Simulation summary

With RPBE on rescaled r2SCAN geometries, we obtain for a free-standing [0001] NW (diameter 0.82 nm) of VSi$_{2}$ [P6$_{2}$22, No. 180] (wire stoichiometry V$_{9}$Si$_{18}$, 27 atoms in the 1D unit cell, temperature 300 K, axial current flow) (remark: not checked against measurements) a ballistic electrical conductance for a chemical potential shift of -0.2 eV of 1.93 G₀, a ballistic electrical conductance for a chemical potential shift of -0.1 eV of 1.83 G₀, a ballistic electrical conductance for a chemical potential shift of +0.1 eV of 1.51 G₀ and a ballistic electrical conductance for a chemical potential shift of +0.2 eV of 1.62 G₀. With PBEsol, we obtain for boundary diffusion of In in hcp Ru along the (11$\bar{2}$2)[1$\bar{1}$00] symmetric tilt boundary (remark: the same calculation in r2SCAN missed its lab check) an In_Ru–V_Ru pair migration barrier along [1$\bar{1}$00] of 2.44 eV and an In_Ru–V_Ru pair migration barrier along [11$\bar{2}$$\bar{3}$] of 1.95 eV. With PBEsol on HSE06 geometries, we obtain for interstitial Mo in wurtzite GaN [P63mc] (charge +3, spin 3/2, about Cs symmetry, nucleus: Mo with 6 N at 2.04 to 2.45 Å and 5 Ga at 2.44 to 2.69 Å, part of the defect and with the most spin) (remark: not checked against measurements) a molybdenum-95 NQCC of 1.04 MHz. Calculations on F on O's site next to Ti on Hf's site in HfO2 [Pca21] (charge 0, spin 1/2, on the O site with 3 Hf at a mean 2.10 Å, about C1 symmetry, nucleus: Ti with 6 O at 2.04 to 2.39 Å and 1 F at 2.15 Å, part of the defect and with the most spin) with DD-PBE0 on HSE06 geometries (remark: transition-metal guests' couplings missed their lab check; much of the isotropic part may be the PAW potential's error; the electron may be partly the host's own; the orbital term is left out, and may be large) yield an isotropic HFCC of titanium-47 of 45.5 MHz. With DD-r2SCAN, we obtain for Sr on Ga's site in beta-Ga2O3 [C2/m] (on the Ga site with 6 O neighbours at a mean 2.00 Å, net spin 2 μB at charge +1 and 1 μB at charge 0, in a metastable form at charge 0) (remark: the same atoms are lower as another defect; the host also self-traps holes; such values missed their lab check) a vertical luminescence energy for valence-band hole capture, initial defect charge 0 of 0.15 eV and a vertical absorption energy for exciting a valence band electron to the defect at charge +1 of 2.75 eV. Calculations on the band of the rock of CH3 bonded to Mo and Si (the lower in wavenumber of 2 such; 3 modes per cell) at the reacting site before the step F* + SiMe3* → SiMe3F (earlier: SiMe3F dissociates at its bond to F) on pristine Mo(110) slab (simulation cell of 1.1 nm²) with r2SCAN+rVV10 (remark: not checked against measurements) yield an infrared band strength per cell for out-of-plane polarisation of 0.5 km/mol. With PBEsol, we obtain for perovskite BaZrO3 with 2 Er for Zr and 1 O vacancy in 8 formula units (lowest arrangement found, stress-free, space group Pmm2, pseudocubic axes a ≤ b ≤ c) (remark: the same calculation in r2SCAN+rVV10 missed its lab check; the cell is polar, so this may be a frozen ferroelectric's response) a polar soft-mode frequency ω$_{SM}$ along a of 73 cm⁻¹, a frequency of the soft mode polarized along b of 78 cm⁻¹, a c-axis soft-mode frequency of 129 cm⁻¹, a fraction of the a-axis ionic permittivity due to the soft mode of 0.13, a soft-mode fraction of the ionic dielectric tensor component ε$_{ion}$,bb of 0.12 and a soft-mode share of the c-axis lattice permittivity of 0.15. With rev-vdW-DF2, we obtain for the band of the Hf-O stretch of OH bonded to Hf (mixed with the motion of the slab's own bonds; Hf-O stretch of O bonded to Hf and Si; 2 modes per cell) at the reacting site after the step O-Hf(C5H5)2Cl* + H2O → O-Hf(C5H5)2(OH)* + HCl (earlier: HfCp2Cl2 binds at O-H and loses Cl as HCl) on α-cristobalite SiO2(101) with 4.9 single silanols per nm² (1.6 nm² cell) (remark: not checked against measurements; the product may have lower forms; less sure, as it couples to atoms that were held) an infrared band strength per cell for out-of-plane polarisation of 5.7 km/mol. Calculations on an intermediate of the gas-phase ligand exchange Pt(acac)2 + SiH(CH3)3 → PtH(acac) + Si(CH3)3(OC(CH3)(CHC(CH3)(O))) (singlet, whose only reacting bonds are the old Pt-O and the new Pt-H; acac: acetylacetonate) with ωB97M-V//ωB97X-D3(BJ) (remark: not checked against measurements) yield an enthalpy change from the free reactants at 298 K of -47.4 kJ mol⁻¹. With r2SCAN on r2SCAN+rVV10 geometries, we obtain for a surface Cu atom (bonded to O, and to Cl of the adsorbate; 0.7 Å below the adsorbate-free surface's top heavy atom) beside reacted SiHCl3 (split into Cl2HSi (on Cu and O) and Cl (on Cu)) on bare Cu2O(111) (coverage 0.81 per nm²) (remark: another termination may be more stable; the surface is metastable, as it has a lower form; includes a rearrangement of the slab; other products may be lower) an initial-state Bader charge of Cu (no core hole) of 0.50 e and a Bader charge on Cu in the core-hole state, including the charge of the hole of 1.04 e. Calculations on the Al-N pair (Al$_\text{Y}$–N$_\text{O}$) in cubic Y$_{2}$O$_{3}$ (charge +2, C1 symmetry, local vibrational mode: the highest of 5, mainly a stretch of O-N) with r2SCAN yield a fractional contribution of the defect's nitrogen atom to the kinetic energy of the mode of 0.52, a mode kinetic energy fraction on O at 1.41 Å from the defect's N of 0.47 and a vibration angle of the defect's N atom from a ⟨111⟩ direction of 21 °. With r2SCAN, we obtain for an O atom (neighbours Ga at 1.91 Å (which has 4 O), Zn at 2.02 Å (4 O), In at 2.18 Å (4 O), In at 2.21 Å (5 O); 3.13 Å from the defect) at an O vacancy with one H 3.1 Å away (charge 0; as H on metal; the missing O was bonded to 1 In, 1 Ga and 1 Zn; the metals nearest to the vacant site are In at 1.7 Å, Zn at 2.2 Å, Zn at 3.2 Å, In at 3.4 Å and Ga at 3.4 Å) in low-density non-crystalline InGaZnO$_{4}$ (mass density 4.75 g/cm³) (remark: a learned potential made the glass; this form is never the stable one in HSE06) a s-projected atomic spin population (PAW sphere) of 0.007 electrons and a n$_{p}$↑ − n$_{p}$↓ within the atomic PAW sphere of 0.055 electrons. Calculations on the reaction Si-Si + HCl → Si-Cl + H-Si of one molecule with one Si-Si bond in silicon-rich hydrogenated amorphous silicon nitride (SiN:H) with 13% H (modelled as Si52N56H16) (at one 2.28 Å bond picked as typical, with the attacked Si bonded to 2 N and 2 Si, and the leaving Si to 2 N and 2 Si at angles of 86°, 102° and 119° to the bond) with PBE0-D3(BJ) on r2SCAN+rVV10 geometries (remark: not checked against measurements; the glass is a bond-switching model) yield an energy of the pre-reaction complex relative to the gas-phase molecule and the bare glass of 0.18 eV. Calculations on the Ca-Cu pair (Ca$_\text{Al}$–Cu$_\text{i}$) in α-Al$_{2}$O$_{3}$ [R$\bar{3}$c, No. 167] (charge +2, spin 1, about C1 symmetry, nucleus: Cu with 6 O at 1.87 to 1.92 Å and 1 Al at 2.27 Å, part of the defect and with the most spin) with HSE06 (remark: not checked against measurements) yield a C$_{Q}$(⁶³Cu) of 13.4 MHz and an asymmetry parameter η of 0.05. With rev-vdW-DF2, we obtain for CH$_{3}$C(C)NCCH$_{2}$ on the Al/Cu-terminated η2-CuAl(001) surface, with a the longest and b the shortest cell axis (remark: this method missed its lab check) an energy of formation from CH$_{4}$(g), NH$_{3}$(g) and H$_{2}$(g) of 5.86 eV. Calculations on the band of the Al-Cl stretch of Cl bonded to Al and Mo (mixed with the antisymmetric Mo-Cl stretch of Cl bonded to Al and Mo; Al-Mo stretch of Mo bonded to four Al and four Cl; 3 modes per cell) at the reacting site before the step MoCl4* → MoCl3* + Cl* (earlier: MoCl5 dissociates at its bond to Cl) on pristine Al(111) slab (simulation cell of 1.1 nm²) with PBEsol (remark: such values missed their lab check in r2SCAN+rVV10) yield an intensity-weighted band centre (harmonic) of 325 cm⁻¹. Calculations on subsurface interstitial F under the Co/Si-terminated CoSi(100) surface (the most weakly bound atom of an adsorbed layer of 5.1 F atoms/nm² (4 per cell), with the others left on the surface, most stable site 2.15 to 4.3 Å deep) with r2SCAN+rVV10 on rescaled rev-vdW-DF2 geometries (remark: the same calculation in rev-vdW-DF2 missed its lab check on pure metals; the slab may have a lower magnetic state; metastable, as a structure with a displaced host atom lies lower) yield a relative energy vs. surface F of 5.85 eV. Calculations on HCOOH* → CHOH* + O* on Ir(111) precovered with 3.9 CO/nm² (A = 1.03 nm²) with r2SCAN+rVV10//rev-vdW-DF2 (remark: the same calculation in rev-vdW-DF2 missed its lab check on clean surfaces' barriers) yield a forward activation barrier from the adsorbed reactant of 1.12 eV, a reverse reaction barrier with respect to separately adsorbed products of 0.83 eV, an apparent activation energy relative to the gas-phase reactant of 0.19 eV and an E$_{TS}$(covered) − E$_{TS}$(clean), both relative to the gas phase of 0.21 eV. With r2SCAN, we obtain for an O atom (bonded to 2 Ga and 1 Zn; 3.28 Å from the defect) at interstitial H (charge -1; as a hydroxyl; nearest metals Ga at 2.4 Å, Ga at 2.6 Å, Ga at 2.9 Å, Zn at 3.0 Å and Ga at 3.1 Å) in a-Ga-Zn-O (cation ratio Ga:Zn = 2:1) (remark: not checked against measurements; a learned potential made the glass; metals trap two of the electrons; without the cell's charged background, about 0.2 eV higher per unit of positive charge; with the core hole its sign may differ) an initial-state contribution to the O 1s binding energy shift from the average over O atoms in the defect-free film of 0.33 eV and a defect-induced initial-state shift in the O 1s binding energy of the same atom of 0.06 eV. With HSE06 on r2SCAN+rVV10 geometries, we obtain for the 180° domain wall on (100) in polar orthorhombic (Pca21) ZrO$_{2}$ (biaxially strained by +1% in the plane normal to the polar axis, with the tetragonal pattern kept and the polar layers offset by half a cell) (remark: not checked against measurements; no true barrier, as the top lies below an end in this method) a barrier for rigid one-step wall motion, O staying in its cation tetrahedron of -8.6 mJ/m². Calculations on a gain peak (mostly the antisymmetric N-H stretch of weakly hydrogen-bonded NH2 bonded to Hf and Si; the higher in wavenumber of 2 such) in the infrared difference spectrum (after less before, reacting groups only, field normal to the surface, 20 cm-1 line width) of the step N-HfCl2(NH2)* + NH3 → N-HfCl(NH2)2* + HCl (earlier: HfCl4 binds at N-H and loses Cl as HCl, then NH3 replaces the grafted group's Cl with NH2, releasing HCl) on β-Si$_{3}$N$_{4}$(0001) with 6.0 NH$_{2}$/nm² and 6.0 NH/nm² (simulation cell of 1.5 nm²) with r2SCAN+rVV10 (remark: not checked against measurements; the product may have lower forms) yield a gain in integrated IR intensity per cell, taken as that of one line of matching height of 5.2 km/mol. Calculations on an N vacancy with added 2 H near the interface of pseudomorphic Al0.25Ga0.75N on GaN(0001) (Ga-face GaN(0001)/Al$_{0.25}$Ga$_{0.75}$N, interface no. 1, 1.6 Å on the GaN side) with r2SCAN (remark: one site in one model; the passivant doesn't stay bonded at the defect; its depth differs with its charge; not checked against measurements) yield a binding energy (positive if bound) relative to 2 separate atoms of interstitial H 5.3 Å into the GaN (Fermi level at the VBM of GaN) of 0.39 eV. With PBEsol, we obtain for the band of the symmetric N-H stretch of NH2 bonded to Hf and Si (one mode per cell) at the reacting site after the step N-H* + Hf(NEtMe)4 → N-Hf(NEtMe)3* + HNEtMe on Si(100)-(2×1), with one NH2 and one H on each dimer, and every NH2 on the same side of the row (1.2 nm² cell) (remark: the product may have lower forms) a mean internuclear distance r of the bonds taking part in the stretch of 1.031 angstrom. With rev-vdW-DF2, we obtain for an ordered monolayer of the thiol C18H38S (R-SH → RS* + H*, R = octadecyl, H* on a surface anion) on clean rutile GeO$_{2}$(110) (Γ = 4.2 molecules nm⁻², 3/cell) (remark: this kind of calculation missed its lab check; sensitive to the slab's thickness; such tilts were far too large; not every molecule is bonded to the surface; protons moved, so the layer isn't quite the equation's product) an average tail tilt angle from the surface normal of 41 °.